Relaxed structures from a DFT study of Hf on Al's site next to Zn on Al's site in Al2O3 (R-3c)

They can include metastable forms and reference structures, such as a clean host or a free molecule. Learned potentials proposed many of the starting structures, and made any amorphous part.

A periodic cell (Al74HfO114Zn), relaxed in DD-r2SCAN (32.2% exact exchange):
190
Lattice="4.7188 10.8976 -4.2966 7.0782 -9.5354 -4.2966 -11.797 -1.3622 -4.2966" pbc="T T T"
O -0.728 -1.475 -11.821
O 1.637 0.112 -11.816
O -0.907 1.361 -11.815
Al 0 -0.009 -10.979
Al 0.001 -2.732 -10.508
Al -2.356 1.364 -10.502
Al 2.359 1.362 -10.497
O -1.633 -5.332 -9.661
O -3.8 -4.087 -9.67
O 0.912 -4.095 -9.67
O -1.636 -2.837 -9.671
O 3.079 -2.84 -9.673
O -3.99 -1.255 -9.676
O 0.712 -1.266 -9.697
O 5.446 -1.252 -9.673
O -1.448 -0.005 -9.673
O 3.272 0.003 -9.659
O -3.986 1.252 -9.661
O 0.725 1.251 -9.659
O 5.458 1.25 -9.697
O -1.64 2.839 -9.673
O 3.079 2.832 -9.659
O -3.805 4.083 -9.664
O 0.906 4.102 -9.697
O -1.644 5.344 -9.67
Al -4.723 -5.44 -8.826
Al 0.002 -5.447 -8.824
Al -2.363 -1.368 -8.837
Al 2.344 -1.38 -8.841
Al 7.084 -1.362 -8.837
Al -4.716 2.721 -8.831
Al -0.009 2.746 -8.841
Al 4.741 2.72 -8.841
Al -2.359 6.808 -8.824
Al -2.358 -4.09 -8.356
Al 2.359 -4.102 -8.354
Al -4.708 0.006 -8.357
Al -0.023 -0.013 -8.362
Al 4.741 -0.013 -8.362
Al 9.438 0.003 -8.356
Al -2.373 4.094 -8.354
Al 2.359 4.112 -8.362
Al -4.719 -8.166 -8.339
Al -4.726 8.17 -8.339
O 1.572 -0.258 -7.557
O 4.155 1.49 -7.557
O 1.35 2.853 -7.557
O -0.917 -9.536 -7.519
O -3.081 -8.285 -7.519
O -5.447 -6.698 -7.516
O -0.728 -6.707 -7.518
O 1.443 -5.46 -7.519
O -3.274 -5.444 -7.524
O -5.445 -4.202 -7.518
O -0.724 -4.204 -7.519
O 3.994 -4.199 -7.518
O 1.636 -2.666 -7.514
O -3.084 -2.623 -7.524
O 6.358 -2.614 -7.524
O -5.595 -1.386 -7.525
O -0.931 -1.376 -7.525
O 3.812 -1.377 -7.536
O 8.531 -1.359 -7.524
O -3.084 -0.113 -7.524
O 6.375 -0.118 -7.525
O -5.428 1.48 -7.513
O -0.74 1.473 -7.536
O 8.721 1.475 -7.519
O -3.275 2.727 -7.518
O 6.209 2.75 -7.514
O -5.436 3.977 -7.515
O -0.768 4.002 -7.514
O 4.004 3.99 -7.536
O 8.725 3.979 -7.519
O -7.796 5.559 -7.518
O -3.091 5.566 -7.519
O 1.633 5.581 -7.525
O -5.633 6.805 -7.516
O -0.92 6.815 -7.519
O -3.086 8.069 -7.518
Zn 2.359 1.362 -6.979
Al -7.076 -6.812 -6.678
Al -2.368 -6.807 -6.682
Al 2.357 -6.813 -6.678
Al -4.708 -2.74 -6.681
Al -0.001 -2.732 -6.687
Al 4.721 -2.727 -6.687
Al 9.445 -2.707 -6.681
Al -2.363 1.361 -6.687
Al 7.084 1.365 -6.687
Al -4.72 5.451 -6.678
Al -0.006 5.453 -6.687
Al 4.719 5.452 -6.687
Al -2.353 9.54 -6.682
Al -7.038 1.401 -6.646
Al 2.365 -9.531 -6.212
Al -0.001 -5.453 -6.205
Al -4.726 -5.446 -6.212
Al 4.703 -5.44 -6.206
Al -7.047 -1.369 -6.184
Al -2.374 -1.376 -6.222
Al 2.358 -1.377 -6.232
Al 7.096 -1.368 -6.222
Al -4.704 2.732 -6.206
Al -0.013 2.732 -6.232
Al 4.731 2.731 -6.232
Al -9.448 2.755 -6.184
Al -2.363 6.813 -6.205
Al 2.355 6.83 -6.222
Al 7.077 6.793 -6.206
O 3.09 -8.06 -5.373
O 0.919 -6.811 -5.376
O 5.624 -6.806 -5.363
O -1.64 -5.555 -5.376
O 3.079 -5.558 -5.368
O -8.716 -3.986 -5.363
O -3.999 -3.976 -5.375
O 0.718 -3.986 -5.365
O 5.439 -3.983 -5.368
O -6.161 -2.731 -5.364
O -1.452 -2.729 -5.379
O 3.276 -2.736 -5.37
O -8.714 -1.469 -5.381
O -4 -1.477 -5.373
O 0.714 -1.487 -5.365
O 5.475 -1.506 -5.376
O 3.184 0.001 -5.365
O -1.683 0.097 -5.376
O 0.768 1.328 -5.365
O -8.528 1.361 -5.381
O -3.81 1.367 -5.368
O 5.649 1.362 -5.365
O -6.347 2.618 -5.363
O -1.649 2.616 -5.37
O 3.125 2.757 -5.365
O -3.994 4.198 -5.368
O 0.714 4.211 -5.365
O 5.449 4.205 -5.37
O -1.452 5.457 -5.365
O 3.284 5.494 -5.376
O 0.721 6.707 -5.379
O 5.448 6.702 -5.368
O 3.079 8.288 -5.373
O 0.915 9.537 -5.375
O 7.791 -5.549 -5.346
O -6.343 0.113 -5.346
Al 4.716 -8.172 -4.527
Al -2.363 -4.082 -4.541
Al 2.355 -4.088 -4.534
Al -0.096 -0.055 -4.544
Al 4.813 -0.056 -4.544
Al -9.438 0 -4.524
Al -4.71 -0.002 -4.53
Al -2.359 4.09 -4.534
Al 2.359 4.196 -4.544
Al 4.712 8.166 -4.53
Al 2.372 -6.804 -4.057
Al -4.723 -2.725 -4.06
Al -0.001 -2.738 -4.06
Al 4.713 -2.742 -4.058
Al -2.372 1.375 -4.058
Hf 2.359 1.362 -4.088
Al -0.012 5.455 -4.06
Al 4.736 5.452 -4.058
Al -7.073 1.358 -4.042
O 1.639 -5.339 -3.221
O -0.916 -4.084 -3.227
O 3.803 -4.093 -3.218
O 1.635 -2.851 -3.216
O -3.09 -2.829 -3.227
O -5.438 -1.255 -3.228
O -0.763 -1.273 -3.229
O 4.011 -1.26 -3.203
O 1.373 -0.123 -3.173
O -3.277 0.005 -3.222
O -0.738 1.242 -3.203
O -5.437 1.255 -3.219
O 4.138 1.25 -3.173
O -3.087 2.839 -3.218
O 1.566 2.959 -3.173
O -0.928 4.095 -3.216
O 3.803 4.104 -3.203
O 1.638 5.383 -3.229
Al -2.379 -1.364 -2.385
Al 2.372 -1.417 -2.349
Al -0.055 2.74 -2.349
Al -0.022 -0.024 -1.887
O -1.645 -0.111 -1.067
O 0.725 1.47 -1.084
O 0.909 -1.376 -1.05

A periodic cell (Al74HfO114Zn, charge -1, net moment 1 μB), relaxed in DD-r2SCAN (32.2% exact exchange):
190
Lattice="4.7188 10.8976 -4.2966 7.0782 -9.5354 -4.2966 -11.797 -1.3622 -4.2966" pbc="T T T"
O -0.726 -1.47 -11.809
O 1.636 0.112 -11.816
O -0.916 1.367 -11.812
Al -0.001 0 -10.981
Al 0.005 -2.724 -10.503
Al -2.357 1.364 -10.501
Al 2.36 1.36 -10.512
O 0.912 -4.089 -9.662
O -1.628 -2.827 -9.663
O 3.071 -2.832 -9.673
O -3.976 -1.254 -9.678
O 0.722 -1.25 -9.67
O 5.444 -1.25 -9.676
O -1.443 0 -9.671
O 3.274 -0.007 -9.686
O -3.985 1.254 -9.666
O 0.723 1.253 -9.673
O 5.446 1.25 -9.686
O -1.639 2.836 -9.678
O 3.081 2.834 -9.678
O -3.799 4.083 -9.667
O 0.914 4.087 -9.67
O -1.642 5.343 -9.665
O -1.636 -5.324 -9.645
O -3.809 -4.058 -9.629
Al -0.002 -5.452 -8.829
Al -4.724 -5.434 -8.816
Al -2.352 -1.362 -8.831
Al 2.36 -1.36 -8.84
Al 7.081 -1.374 -8.829
Al -4.717 2.724 -8.825
Al -0.004 2.729 -8.84
Al 4.717 2.717 -8.85
Al -2.36 6.812 -8.827
Al -2.357 -4.09 -8.351
Al 2.352 -4.085 -8.357
Al -4.709 -0.005 -8.356
Al 0.001 0.004 -8.358
Al 4.729 -0.013 -8.373
Al 9.442 0.001 -8.356
Al -2.366 4.091 -8.361
Al 2.366 4.087 -8.353
Al -4.73 8.173 -8.351
Al -4.715 -8.158 -8.331
O 4.02 1.457 -7.581
O 4.02 3.991 -7.55
O -0.916 -9.538 -7.524
O -3.08 -8.286 -7.513
O -5.451 -6.699 -7.496
O -0.723 -6.704 -7.519
O -3.274 -5.441 -7.501
O 1.443 -5.448 -7.516
O -5.447 -4.204 -7.509
O -0.72 -4.198 -7.515
O 3.974 -4.19 -7.51
O -3.063 -2.618 -7.51
O 1.631 -2.615 -7.523
O 6.353 -2.611 -7.52
O -5.565 -1.407 -7.533
O -0.908 -1.358 -7.522
O 3.81 -1.379 -7.545
O 8.525 -1.344 -7.514
O -3.077 -0.114 -7.522
O 1.646 -0.115 -7.541
O 6.36 -0.114 -7.527
O -5.4 1.48 -7.51
O -0.749 1.476 -7.548
O 8.72 1.475 -7.521
O -3.266 2.732 -7.517
O 1.438 2.725 -7.538
O 6.183 2.716 -7.53
O -5.438 3.977 -7.516
O -0.741 3.978 -7.548
O 8.711 3.977 -7.518
O -7.792 5.567 -7.509
O -3.091 5.563 -7.525
O 1.638 5.552 -7.51
O -5.628 6.813 -7.503
O -0.92 6.809 -7.52
O -3.085 8.065 -7.525
Al -7.082 -6.813 -6.679
Al -2.36 -6.809 -6.682
Al 2.353 -6.812 -6.683
Al -4.697 -2.742 -6.681
Al -0.004 -2.727 -6.683
Al 4.722 -2.722 -6.689
Al 9.44 -2.697 -6.672
Al 7.094 1.349 -6.684
Al -7.026 1.392 -6.656
Al -2.369 1.358 -6.686
Al 2.389 1.36 -6.725
Al -4.722 5.447 -6.683
Al -0.022 5.441 -6.673
Al 4.727 5.473 -6.687
Al -2.357 9.536 -6.691
Al 2.357 -9.532 -6.207
Al -4.723 -5.454 -6.2
Al 0 -5.449 -6.208
Al 4.691 -5.428 -6.206
Al -7.042 -1.36 -6.201
Al -2.363 -1.368 -6.21
Al 2.361 -1.378 -6.221
Al 7.085 -1.366 -6.209
Al -4.703 2.733 -6.204
Al -0.037 2.717 -6.234
Al 4.776 2.727 -6.247
Al -9.461 2.782 -6.246
Al -2.371 6.816 -6.206
Al 2.361 6.831 -6.214
Al 7.087 6.805 -6.205
O 0.821 1.305 -5.469
O 3.176 2.562 -5.529
O 3.082 -8.062 -5.368
O 0.916 -6.815 -5.378
O 5.602 -6.8 -5.354
O -1.638 -5.561 -5.375
O 3.072 -5.558 -5.367
O -8.708 -3.977 -5.372
O -3.995 -3.983 -5.366
O 0.724 -3.982 -5.375
O 5.433 -3.972 -5.362
O -6.158 -2.729 -5.366
O -1.451 -2.73 -5.385
O 3.271 -2.732 -5.372
O -8.715 -1.472 -5.383
O -3.99 -1.48 -5.362
O 0.713 -1.489 -5.382
O 5.452 -1.484 -5.376
O -1.662 0.102 -5.373
O 3.132 0.052 -5.423
O 5.67 1.35 -5.39
O -8.526 1.358 -5.383
O -3.808 1.361 -5.367
O -1.663 2.61 -5.375
O -3.997 4.203 -5.367
O 0.568 4.201 -5.402
O 5.458 4.196 -5.375
O -1.487 5.476 -5.365
O 3.372 5.583 -5.414
O 0.725 6.699 -5.372
O 5.488 6.717 -5.363
O 3.077 8.299 -5.366
O 0.906 9.535 -5.372
O 7.774 -5.542 -5.303
O -6.331 0.109 -5.334
O -6.33 2.614 -5.346
Zn 2.362 4.133 -4.734
Al 4.712 -8.173 -4.525
Al -2.354 -4.089 -4.534
Al 2.352 -4.086 -4.53
Al -9.443 0.005 -4.546
Al -4.709 -0.004 -4.524
Al -0.041 -0.032 -4.54
Al 4.764 -0.014 -4.544
Al -2.36 4.099 -4.533
Al 4.717 8.152 -4.526
Al 2.36 -6.811 -4.063
Al -4.722 -2.731 -4.058
Al -0.003 -2.722 -4.062
Al 4.715 -2.726 -4.059
Al -7.077 1.356 -4.056
Al -2.368 1.37 -4.061
Al 4.702 5.432 -4.055
Al 0.021 5.433 -4.041
Hf 2.319 1.447 -3.939
O -0.911 -4.074 -3.254
O 1.643 -5.345 -3.225
O 3.806 -4.089 -3.22
O 1.638 -2.858 -3.223
O -3.096 -2.843 -3.22
O -5.438 -1.259 -3.221
O -0.797 -1.284 -3.235
O 4.003 -1.253 -3.222
O 1.309 -0.198 -3.183
O -3.282 0.005 -3.218
O 4.237 1.238 -3.185
O -5.442 1.251 -3.211
O -0.736 1.251 -3.218
O -3.096 2.836 -3.22
O -0.96 4.104 -3.202
O 3.851 4.089 -3.161
O 1.483 2.976 -3.073
O 1.595 5.431 -3.146
Al -2.388 -1.368 -2.384
Al 2.365 -1.396 -2.369
Al -0.09 2.746 -2.318
Al -0.024 -0.042 -1.896
O -1.652 -0.107 -1.069
O 0.698 1.454 -1.061
O 0.903 -1.384 -1.034

A periodic cell (Al74HfO114Zn, charge +1, net moment 1 μB), relaxed in r2SCAN:
190
Lattice="4.7594 10.9914 -4.332 7.1392 -9.6175 -4.332 -11.8986 -1.3739 -4.332" pbc="T T T"
O -0.731 -1.491 -11.912
O 1.651 0.113 -11.912
O -0.915 1.373 -11.913
Al -0.001 -0.006 -11.079
Al 0.002 -2.752 -10.588
Al -2.38 1.375 -10.589
Al 2.379 1.375 -10.583
O -4.026 -1.267 -9.754
O 0.729 -1.266 -9.762
O -1.461 -0.004 -9.753
O 5.502 1.261 -9.773
O -1.655 2.861 -9.751
O 0.917 4.13 -9.767
O -1.644 -5.38 -9.747
O -3.831 -4.124 -9.749
O 0.923 -4.122 -9.742
O -1.648 -2.861 -9.749
O 3.11 -2.862 -9.749
O 5.491 -1.264 -9.75
O 3.302 0.006 -9.739
O -4.023 1.261 -9.742
O 0.73 1.261 -9.737
O 3.104 2.857 -9.738
O -3.838 4.115 -9.743
O -1.656 5.385 -9.745
Al -4.764 -5.487 -8.899
Al 0.002 -5.49 -8.898
Al -2.386 -1.381 -8.913
Al 2.387 -1.383 -8.934
Al 7.147 -1.374 -8.913
Al -4.755 2.743 -8.904
Al 4.777 2.743 -8.926
Al -0.013 2.763 -8.924
Al -2.378 6.864 -8.898
Al -4.761 -8.236 -8.403
Al -2.379 -4.124 -8.423
Al 2.379 -4.127 -8.425
Al -4.746 0.006 -8.423
Al -0.042 0.002 -8.443
Al 4.786 -0.013 -8.432
Al 9.52 0 -8.422
Al -2.391 4.126 -8.422
Al 2.387 4.148 -8.438
Al -4.766 8.239 -8.401
O -0.926 -9.617 -7.581
O -3.108 -8.357 -7.581
O -5.493 -6.756 -7.575
O -0.733 -6.762 -7.582
O -3.302 -5.492 -7.586
O 1.456 -5.494 -7.58
O -5.492 -4.238 -7.58
O -0.73 -4.235 -7.581
O 4.022 -4.228 -7.578
O -3.106 -2.643 -7.585
O 1.644 -2.642 -7.575
O 6.411 -2.635 -7.585
O -5.646 -1.398 -7.587
O -0.931 -1.377 -7.585
O 3.837 -1.38 -7.59
O 8.604 -1.372 -7.585
O 1.599 -0.206 -7.604
O -3.11 -0.115 -7.586
O 6.429 -0.12 -7.586
O -5.473 1.492 -7.574
O -0.746 1.488 -7.591
O 4.169 1.495 -7.615
O 8.797 1.486 -7.581
O -3.301 2.751 -7.578
O 1.373 2.849 -7.609
O 6.256 2.762 -7.579
O -5.486 4.01 -7.576
O -0.756 4.027 -7.574
O 4.038 4.016 -7.595
O 8.797 4.011 -7.58
O -7.862 5.601 -7.58
O -3.113 5.611 -7.579
O 1.649 5.618 -7.586
O -5.68 6.864 -7.571
O -0.926 6.872 -7.58
O -3.112 8.137 -7.58
Zn 2.392 1.388 -6.9
Al -7.138 -6.872 -6.737
Al -2.387 -6.865 -6.745
Al 2.376 -6.869 -6.736
Al -4.747 -2.765 -6.739
Al -0.014 -2.749 -6.738
Al 4.765 -2.75 -6.744
Al 9.527 -2.73 -6.74
Al -7.091 1.412 -6.697
Al -2.391 1.371 -6.742
Al 7.152 1.368 -6.745
Al -4.759 5.495 -6.737
Al -0.002 5.503 -6.743
Al 4.759 5.498 -6.749
Al -2.371 9.622 -6.743
Al 2.385 -9.613 -6.259
Al -4.767 -5.495 -6.258
Al -0.001 -5.496 -6.255
Al 4.739 -5.484 -6.251
Al -2.399 -1.384 -6.269
Al 2.389 -1.402 -6.26
Al 7.157 -1.382 -6.27
Al -4.743 2.758 -6.254
Al -0.031 2.752 -6.27
Al 4.799 2.753 -6.295
Al 7.138 6.845 -6.252
Al -2.378 6.87 -6.256
Al 2.376 6.887 -6.271
Al -7.104 -1.383 -6.228
Al -9.537 2.78 -6.227
O 3.113 -8.129 -5.416
O 0.924 -6.868 -5.42
O 5.67 -6.865 -5.407
O -1.653 -5.603 -5.42
O 3.103 -5.605 -5.411
O 7.855 -5.599 -5.391
O -8.791 -4.024 -5.405
O -4.032 -4.012 -5.419
O 0.727 -4.011 -5.413
O 5.485 -4.015 -5.411
O -6.215 -2.758 -5.409
O 3.304 -2.76 -5.41
O -1.462 -2.748 -5.422
O -8.789 -1.481 -5.429
O -4.036 -1.49 -5.417
O 0.725 -1.489 -5.411
O 5.516 -1.515 -5.422
O 3.191 0.019 -5.403
O -6.4 0.117 -5.392
O -1.696 0.101 -5.421
O 0.793 1.347 -5.393
O -8.604 1.372 -5.433
O -3.844 1.379 -5.412
O 5.694 1.373 -5.411
O -6.405 2.645 -5.412
O -1.666 2.638 -5.41
O 3.141 2.745 -5.431
O -4.03 4.238 -5.412
O 0.72 4.238 -5.413
O 5.493 4.235 -5.416
O -1.462 5.499 -5.41
O 3.31 5.53 -5.425
O 0.728 6.759 -5.422
O 5.492 6.754 -5.411
O 3.107 8.357 -5.416
O 0.922 9.618 -5.42
Al 4.753 -8.244 -4.567
Al -2.384 -4.116 -4.582
Al 2.375 -4.127 -4.568
Al -0.103 -0.057 -4.581
Al 4.859 -0.052 -4.583
Al -9.519 -0.001 -4.562
Al -4.752 -0.002 -4.567
Al -2.384 4.127 -4.57
Al 2.364 4.236 -4.585
Al 4.752 8.232 -4.566
Al 2.391 -6.865 -4.091
Al -0.001 -2.763 -4.086
Al 4.755 -2.767 -4.088
Al -4.763 -2.749 -4.091
Al -7.134 1.371 -4.071
Al -2.397 1.388 -4.086
Al -0.018 5.505 -4.088
Al 4.778 5.498 -4.096
Hf 2.367 1.361 -4.035
O -0.924 -4.123 -3.255
O -3.116 -2.859 -3.254
O -5.485 -1.265 -3.255
O -0.769 -1.284 -3.254
O 3.829 4.115 -3.257
O 1.651 5.425 -3.256
O 1.651 -5.389 -3.248
O 3.834 -4.128 -3.242
O 1.648 -2.879 -3.241
O 4.038 -1.264 -3.238
O 1.383 -0.139 -3.194
O -3.305 0.005 -3.247
O -5.485 1.268 -3.246
O -0.74 1.251 -3.232
O 4.178 1.266 -3.206
O -3.115 2.867 -3.243
O 1.57 2.987 -3.205
O -0.94 4.132 -3.242
Al -2.402 -1.378 -2.406
Al 2.394 -1.443 -2.36
Al -0.068 2.765 -2.365
Al -0.028 -0.03 -1.892
O 0.919 -1.39 -1.054
O -1.661 -0.114 -1.074
O 0.733 1.48 -1.099

A periodic cell (Al74HfO114Zn), relaxed in r2SCAN:
190
Lattice="4.7594 10.9914 -4.332 7.1392 -9.6175 -4.332 -11.8986 -1.3739 -4.332" pbc="T T T"
O -0.734 -1.488 -11.918
O 1.651 0.113 -11.912
O -0.916 1.373 -11.911
Al 0 -0.009 -11.071
Al 0 -2.756 -10.593
Al -2.377 1.375 -10.586
Al 2.379 1.374 -10.581
O -1.65 -2.862 -9.751
O 3.105 -2.865 -9.752
O -4.025 -1.265 -9.755
O 0.718 -1.277 -9.776
O 5.493 -1.263 -9.752
O -1.461 -0.005 -9.752
O 5.505 1.261 -9.776
O -1.654 2.864 -9.752
O 0.914 4.137 -9.776
O -1.648 -5.378 -9.74
O -3.833 -4.123 -9.75
O 0.92 -4.13 -9.749
O 3.3 0.003 -9.737
O -4.021 1.263 -9.741
O 0.731 1.261 -9.737
O 3.106 2.857 -9.737
O -3.838 4.119 -9.744
O -1.658 5.39 -9.749
Al -4.763 -5.488 -8.901
Al 0.002 -5.494 -8.899
Al -2.384 -1.38 -8.912
Al 2.364 -1.392 -8.917
Al 7.145 -1.374 -8.912
Al -4.757 2.745 -8.906
Al 4.782 2.744 -8.917
Al -0.009 2.77 -8.917
Al -2.38 6.867 -8.899
Al -4.759 -8.237 -8.405
Al -2.379 -4.125 -8.423
Al 2.379 -4.137 -8.42
Al -4.749 0.007 -8.424
Al -0.024 -0.013 -8.429
Al 4.782 -0.014 -8.429
Al 9.52 0.003 -8.423
Al -2.393 4.129 -8.42
Al 2.38 4.148 -8.429
Al -4.766 8.241 -8.405
O -0.925 -9.618 -7.58
O -3.108 -8.357 -7.58
O -5.494 -6.756 -7.578
O -0.734 -6.764 -7.579
O -3.302 -5.491 -7.586
O 1.455 -5.507 -7.581
O -5.491 -4.238 -7.58
O -0.73 -4.24 -7.581
O 4.029 -4.236 -7.58
O 1.65 -2.688 -7.576
O -3.111 -2.645 -7.586
O 6.413 -2.637 -7.585
O -5.646 -1.397 -7.587
O -0.94 -1.388 -7.586
O 3.845 -1.389 -7.598
O 8.605 -1.371 -7.586
O 1.585 -0.26 -7.617
O -3.111 -0.114 -7.585
O 6.43 -0.12 -7.586
O -5.476 1.492 -7.575
O -0.747 1.486 -7.598
O 4.191 1.503 -7.617
O 8.795 1.488 -7.581
O -3.304 2.75 -7.58
O 6.262 2.773 -7.576
O 1.362 2.878 -7.617
O -5.483 4.012 -7.576
O -0.774 4.036 -7.576
O 4.039 4.024 -7.598
O 8.8 4.014 -7.581
O -7.863 5.607 -7.58
O -3.117 5.614 -7.581
O 1.647 5.629 -7.586
O -5.682 6.864 -7.578
O -0.928 6.873 -7.581
O -3.112 8.138 -7.579
Zn 2.379 1.374 -7.055
Al -7.137 -6.87 -6.735
Al -2.388 -6.866 -6.739
Al 2.377 -6.872 -6.735
Al -4.75 -2.763 -6.738
Al -0.001 -2.755 -6.744
Al 4.761 -2.751 -6.744
Al 9.526 -2.732 -6.738
Al -7.102 1.411 -6.704
Al -2.384 1.373 -6.744
Al 7.145 1.376 -6.744
Al -4.761 5.498 -6.735
Al -0.006 5.5 -6.744
Al 4.76 5.499 -6.744
Al -2.373 9.622 -6.739
Al 2.385 -9.613 -6.261
Al -4.767 -5.493 -6.261
Al -0.001 -5.5 -6.254
Al 4.745 -5.487 -6.255
Al -2.395 -1.387 -6.27
Al 2.379 -1.388 -6.281
Al 7.157 -1.38 -6.27
Al -4.745 2.755 -6.255
Al -0.012 2.755 -6.281
Al 4.771 2.754 -6.281
Al -2.383 6.872 -6.254
Al 2.375 6.888 -6.27
Al 7.138 6.853 -6.255
Al -7.11 -1.38 -6.233
Al -9.529 2.776 -6.233
O 3.116 -8.13 -5.417
O 0.927 -6.87 -5.42
O 5.673 -6.865 -5.408
O -1.654 -5.603 -5.42
O 3.106 -5.606 -5.412
O 7.859 -5.598 -5.391
O -8.791 -4.02 -5.408
O -4.033 -4.01 -5.419
O 0.724 -4.02 -5.409
O 5.486 -4.017 -5.412
O -6.214 -2.754 -5.408
O -1.464 -2.752 -5.423
O 3.305 -2.759 -5.414
O -8.789 -1.483 -5.422
O -4.034 -1.49 -5.418
O 0.721 -1.499 -5.408
O 5.522 -1.518 -5.42
O 3.211 -0.002 -5.408
O -6.398 0.114 -5.391
O -1.696 0.098 -5.42
O 0.772 1.341 -5.408
O -8.6 1.374 -5.422
O -3.843 1.378 -5.412
O 5.696 1.374 -5.408
O -6.402 2.64 -5.408
O -1.663 2.639 -5.414
O 3.154 2.782 -5.408
O -4.029 4.234 -5.412
O 0.721 4.246 -5.408
O 5.496 4.242 -5.414
O -1.464 5.504 -5.409
O 3.312 5.541 -5.42
O 0.728 6.765 -5.423
O 5.494 6.76 -5.412
O 3.106 8.36 -5.418
O 0.923 9.619 -5.419
Al 4.756 -8.243 -4.567
Al -2.384 -4.116 -4.58
Al 2.376 -4.123 -4.574
Al -0.095 -0.053 -4.581
Al 4.852 -0.056 -4.581
Al -9.519 0 -4.565
Al -4.752 -0.002 -4.569
Al -2.38 4.125 -4.574
Al 2.381 4.23 -4.581
Al 4.753 8.237 -4.569
Al 2.392 -6.862 -4.088
Al 0 -2.761 -4.092
Al 4.754 -2.766 -4.089
Al -4.763 -2.748 -4.091
Al -7.134 1.369 -4.073
Al -2.393 1.387 -4.089
Hf 2.379 1.374 -4.137
Al -0.012 5.501 -4.092
Al 4.776 5.5 -4.089
O -0.923 -4.119 -3.253
O -3.116 -2.854 -3.254
O -5.484 -1.266 -3.254
O -0.767 -1.283 -3.255
O 1.652 5.427 -3.255
O 1.653 -5.385 -3.248
O 3.836 -4.128 -3.244
O 1.65 -2.874 -3.243
O 4.047 -1.272 -3.228
O 1.389 -0.116 -3.199
O -3.305 0.004 -3.248
O -5.484 1.265 -3.246
O -0.746 1.252 -3.228
O 4.164 1.26 -3.199
O -3.114 2.863 -3.244
O 1.585 2.976 -3.199
O -0.935 4.129 -3.243
O 3.836 4.141 -3.228
Al -2.398 -1.376 -2.406
Al 2.393 -1.426 -2.372
Al -0.052 2.762 -2.372
Al -0.02 -0.023 -1.901
O 0.918 -1.386 -1.059
O -1.659 -0.112 -1.076
O 0.73 1.483 -1.09
